DFT results

compound  space group  method  result
hcp Y  P6₃/mmc  r2SCAN  one-dimensional rms displacement of Y atoms at 298 K 0.097 Å
ordered BeSe₀.₅S₀.₅  P-4m2  r2SCAN  vibrational free energy F_vib at T = 50 K 67 meV/atom; vibrational free energy F_vib at T = 100 K 66 meV/atom; vibrational free energy F_vib at T = 200 K 58 meV/atom; vibrational free energy F_vib at T = 298 K 43 meV/atom; vibrational free energy F_vib at T = 600 K -39 meV/atom; vibrational free energy F_vib at T = 1000 K -203 meV/atom